DFT results

When LaYO2F2 in R3m is calculated with DFT-PBEsol, the formation energy is -3.89 eV per atom.

We ran DFT-PBE on half-Heusler ZrCoAs (remark: doubtful) and found that its electron effective mass is 2.38 electron masses.

When Hf3 O8 Si1 in P2/m, no. 10 (at 10 GPa) is calculated with PBE0@PBE, the calculated smallest direct gap is 5.755 eV.

We ran rSCAN on CsCl-type MgY and found that its density of states within about 0.2 eV of the Fermi level is 1.185 states/eV per atom and its mean Fermi velocity is 3.422 10⁵ m/s.